First-principles data

Task: estimate the RPBE result for intermetallic Al3Sc in Pm-3m, No. 221 (L12 structure, in tension along [110], other stresses relaxed).
Answer: true stress in tension at 15% strain 8.76 GPa, true stress in tension at 17.5% strain 9.07 GPa, true stress in tension at 20% strain 8.97 GPa and true stress in tension at 22.5% strain 5.39 GPa

Task: estimate the optB88-vdW//r²SCAN+rVV10 result for the reaction HfCl4 → HfCl3* + Cl* at a full inhibitor layer of butanoic acid (bound by nPrCOOH → C4H7O* + O* + ½ H2; 4.0 per nm²) on bare tungsten(110) (1.48 nm² cell) (remark: not checked against measurements; a lower path may exist; from a constrained structure, not a true saddle; the inhibitors move aside, over an unknown barrier; the top may be a constrained point on the way into the layer).
Answer: apparent activation energy relative to the separated reactants -0.77 eV and ΔETS = ETS(with inhibitor) − ETS(without inhibitor), best site on each surface 1.67 eV

Q: What does TASK on r²SCAN geometries give for heavily doped InGaZnO4 (R3m) in which 1.4×10²¹ niobium atoms per cm³ replace 11.1% of the zinc atoms (crystal with Ga and Zn in separate layers, periodic array of neutral dopants, at the undoped r2SCAN lattice, no spin-orbit coupling) (remark: the same calculation in HSE06 missed its lab check)?
A: The electron Drude effective mass is 0.487 m_e and the unscreened free-carrier plasma energy is 1.96 eV.

Task: estimate the ωB97X-D3(BJ) result for gaseous GeCl2.
Answer: total dipole moment 2.05 D

Q: What does r2SCAN give for Ce-alloyed polar Pca2₁ Hf0.5Zr0.5O2 with Ce on 6.25% of cation sites ((001) film at 0% biaxial strain, one quasi-random Hf15Zr15Ce2O64 cell, single domain, axis 1 the long one and 3 along the polarization as counted from fluorite) (remark: not checked against measurements)?
A: The elastic stiffness coefficient c11 (Voigt notation) is 356 GPa, the elastic stiffness coefficient c22 (Voigt notation) is 393 GPa, the elastic stiffness coefficient c33 (Voigt notation) is 387 GPa, the elastic stiffness coefficient c23 (Voigt notation) is 132 GPa, the elastic stiffness coefficient c13 (Voigt notation) is 108 GPa and the elastic stiffness coefficient c12 (Voigt notation) is 140 GPa.

Q: What does r2SCAN give for substitutional Al in Mo in Im-3m, No. 229?
A: The q_Bader(Al) is 1.04 e, the magnetic moment on the Al atom is 0.0 μB, the defect relaxation volume is -1.5 Å³ and the closest Al-Mo contact is 2.76 angstrom.

Q: What does PBE0-D3(BJ)//ωB97X-D3(BJ) give for the unimolecular decomposition of ScCl2Br(g) to ScCl2(g) and Br(g) (remark: not checked against measurements)?
A: The BDE at 0 K is 4.55 eV.

Q: What does ωB97M-V/C-PCM//B3LYP-D4 with no outer waters and a literature proton hydration energy give for the aqueous half-reaction [Fe(C2H7NO)(H2O)5]³⁺ + e⁻ ⇌ [Fe(C2H7NO)(H2O)4]²⁺ + H2O (ligand, in any protonation state: ethanolamine) (remark: the same calculation in ωB97M-V/SMD missed its lab check)?
A: The standard reduction potential vs. SHE is 1.93 V.